Simulation summary

Within GGA-PBEsol, InAl2B2As5 (P1) (P1 order with 50% unlike pairs) is found to have an energy relative to the Cm order with 37% unlike pairs of 10.18 meV/atom. Within r²SCAN, ordered FrBr0.2Cl0.2I0.6 (P-1, No. 2) (P1 configuration, 42% heteroatomic pairs) is found to have an energy relative to the Cm order with 37% unlike pairs of 1.050 meV/atom.